Simulation summary

PET-MAD, by classical dynamics at 300 K predicts that ThIr2Si2 [P4/nmm] (temperature: 1200) has a linear expansion coefficient α at room temperature from uMLIP molecular dynamics of 8.0 ×10⁻⁶ K⁻¹.
PET-OMat, by classical dynamics at 300 K predicts that CePt4Al4 [P4/nmm] (temperature: 1600) has a linear expansion coefficient α at room temperature from uMLIP molecular dynamics of 14.2 ×10⁻⁶ K⁻¹.
PET-MAD, by classical dynamics at 300 K gives Hf5NiSb3 [P6_3/mcm] (temperature: 1600) a linear expansion coefficient α at room temperature from uMLIP molecular dynamics of 10.7 ×10⁻⁶ K⁻¹.
PET-OMat, by classical dynamics at 300 K predicts that U4BeSi3 [Pmm2] (temperature: 1200) has a linear expansion coefficient α at room temperature from uMLIP molecular dynamics of 9.0 ×10⁻⁶ K⁻¹.
PET-MAD, by classical dynamics at 300 K gives LaRhP [I4_1md] (temperature: 1200) a linear expansion coefficient α at room temperature from uMLIP molecular dynamics of 11.7 ×10⁻⁶ K⁻¹.
PET-MAD, by classical dynamics at 300 K gives MgCuSn [F-43m] (temperature: 1200) a linear expansion coefficient α at room temperature from uMLIP molecular dynamics of 17.8 ×10⁻⁶ K⁻¹.
PET-OMat, by classical dynamics at 300 K gives LaEuScZrO6 [P2_1] (temperature: 2400) a linear expansion coefficient α at room temperature from uMLIP molecular dynamics of 11.0 ×10⁻⁶ K⁻¹.
PET-OMat, by classical dynamics at 300 K predicts that GdRh2GeSi [I4mm] (temperature: 1200) has a linear expansion coefficient α at room temperature from uMLIP molecular dynamics of 11.0 ×10⁻⁶ K⁻¹.
PET-MAD, by classical dynamics at 300 K predicts that Lu3Pt5Al6 [Immm] (temperature: 1600) has a linear expansion coefficient α at room temperature from uMLIP molecular dynamics of 13.3 ×10⁻⁶ K⁻¹.